compound  symmetry  system  theory  remark  result
barium calcium germanide BaCaGe  No. 62  (100) face, film thickness 17.0 Å  r²SCAN+SOC  doubtful: it includes the strain energy of another functional's geometry  surface energy per unit area 0.91 J/m^2
Zr4NiCu  P4/mcc  neutral Cu vacancy, 24-atom cell, from the pure elements  r²SCAN+SOC  doubtful: it includes the strain energy of another functional's geometry  energy of formation 1.22 eV
Ta3Cr8Ga intermetallic  No. 156  neutral Cr-site vacancy (site 1 of 4), 36-atom supercell, elemental reference states  r²SCAN-L  doubtful: it includes the strain energy of another functional's geometry  energy of formation 2.91 eV
Sn3Ge3Se5Te  No. 156  -  N12-SX  -  calculated max. energy gap near EF 0.286 eV; calculated energy separation between the highest filled and lowest empty states 0.286 eV
ordered HgGeP1.5As0.5  No. 5  N substitutional on P (site 2 of 2), sublattice concentration 1/12  r²SCAN  -  a-axis lattice constant 12.24 Å; length of lattice vector b 5.729 Å; lattice parameter c 5.821 Å; avg. dopant–NN distance (4 neighbors) 2.296 Å; relative variation of the volume per atom -2.215 %
Ga2GeO5  No. 58  Cd substitutional on Ga (6-fold site), sublattice concentration 1/8  GAM  doubtful: the moment doesn't fit the electron count, so bands are partly filled on this k-mesh  calculated max. energy gap near EF 2.000 eV; calculated energy separation between the highest filled and lowest empty states 0.000 eV
Ba4SbS2  No. 63  -  PBEsol  -  θD from elastic constants 181.1 K
zinc metagermanate ilmenite  -  Hf substitutional on Zn, sublattice concentration 1/8  r²SCAN  -  a-axis lattice constant 5.043 Å; lattice parameter c 14.02 Å; avg. dopant–NN distance (3 neighbors) 2.074 Å; relative variation of the volume per atom 3.890 %
NbSn4S6Se4  P3m1  -  r²SCAN+D3(BJ)  -  a-axis lattice constant 3.668 Å; lattice parameter c 30.24 Å
Y10Ga3Bi3 intermetallic  No. 189  -  r²SCAN  -  electronic density of states near the Fermi level (within about 0.4 eV) 0.632 states/eV per atom
Ga2Al2B2As5P  No. 5  -  vdW-DF2  -  directionally averaged hole effective mass (harmonic mean) 0.199 m_0
titanium molybdenum carbide Ti2MoC3  No. 62  (001) face, film thickness 13.7 Å  HSE06  -  E_vac − EF 4.17 eV
calcium europium bismuth antimonide Ca3EuBi2Sb4  No. 8  -  PET-OMat-S (machine-learned potential)  -  enthalpy of formation -0.71 eV/atom
Nb12Al13Co intermetallic  No. 1  intermediate pair  MACE-MPA-0 (machine-learned potential)  -  defect pairing energy (negative when pairing is favourable) -0.069 eV
6H-zinc sulphide  -  Si substitutional on S (site 1 of 3), sublattice concentration 1/24  r²SCAN  -  a-axis lattice constant 3.801 Å; lattice parameter c 18.88 Å; avg. dopant–NN distance (4 neighbors) 2.408 Å; relative variation of the volume per atom 0.578 %
CuAu-ordered copper indium sulfide  -  -  vdW-DF3-opt1  -  c33 94.71 GPa; c44 34.06 GPa; Poisson's ratio νH in the Hill approximation 0.350
tantalum tungsten molybdenum phosphide Ta2W2Mo3P7  No. 156  Hf substitutional on W (site 1 of 2), sublattice concentration 1/8  PBEsol  -  electronic density of states near the Fermi level (within about 0.4 eV) 0.353 states/eV per atom
Zr5Al3 intermetallic  No. 140  (101) face, film thickness 9.6 Å  HSE06  doubtful: it includes the strain energy of another functional's geometry  surface energy per unit area 1.78 J/m^2
YbCuAl2 intermetallic  No. 12  neutral Cu-site vacancy (site 2 of 2), simulation box of 36 atoms  PBEsol  -  avg. 1NN radial relaxation around the defect (+ outward, − inward) -0.063 Å; largest host-atom relaxation distance 0.092 Å
VRh3Ga2 intermetallic  No. 123  (110) face, film thickness 8.0 Å  r²SCAN+SOC  -  electronic density of states near the Fermi level (within about 0.2 eV) 0.615 states/eV per atom
MoPt2-type WPt2  -  Fe substitutional on Pt, sublattice concentration 1/18  r²SCAN  -  electronic density of states near the Fermi level (within about 0.4 eV) 0.511 states/eV per atom; DOS spin polarization near EF -6.70 %; net spin magnetic moment per cell 1.88 Bohr magnetons; highest spin moment of any atom 2.619 Bohr magnetons
niobium manganese silicide Nb2MnSi2  No. 127  (100) face, film thickness 6.3 Å  PBEsol  not the ground state  calculated band gap 0.00 eV
ordered Hf0.375Zr0.625N  No. 2  C substitutional on N (site 2 of 4), sublattice concentration 1/16  SevenNet-0 (machine-learned potential)  -  substitution energy E_sub 1.29 eV
titanium tantalum oxide TiTaO4  No. 35  Pt substitutional on Ti (site 2 of 3), sublattice concentration 1/6  HSE06  -  electronic density of states near the Fermi level (within about 0.4 eV) 0.077 states/eV per atom; DOS spin polarization near EF 53.86 %; net spin magnetic moment per cell 4 Bohr magnetons; highest spin moment of any atom 0.701 Bohr magnetons
VAu7Cu8 intermetallic  No. 139  intermediate pair  HISS  doubtful  net spin magnetic moment per cell 5.95 Bohr magnetons
CrIr2Rh intermetallic  No. 119  neutral Cr-on-Ir antisite (site 1 of 2), simulation box of 32 atoms  MS1  -  electronic density of states near the Fermi level (within about 0.4 eV) 0.812 states/eV per atom; DOS spin polarization near EF 20.11 %
Au3In5Sn intermetallic  No. 44  (100) face, film thickness 9.2 Å  PBEsol  -  E_vac − EF 4.34 eV
hafnium tantalum carbide Hf5Ta2C7  No. 2  neutral Hf-on-Ta antisite, simulation box of 28 atoms  r²SCAN  -  electronic density of states near the Fermi level (within about 0.4 eV) 0.168 states/eV per atom
HfCuAl2 intermetallic  No. 123  -  PBEsol  -  electronic density of states near the Fermi level (within about 0.4 eV) 0.373 states/eV per atom
Ru2NiAl2 intermetallic  No. 107  -  r²SCAN  -  electronic density of states near the Fermi level (within about 0.2 eV) 0.979 states/eV per atom
WFe5Al4 intermetallic  No. 123  (101) face, film thickness 8.5 Å  r²SCAN  doubtful: the cell isn't fully relaxed  net magnetic moment μ 0.70 μB/atom
CaMg2PAs  No. 156  -  PBEsol  -  volume per atom 22.0 Å³/atom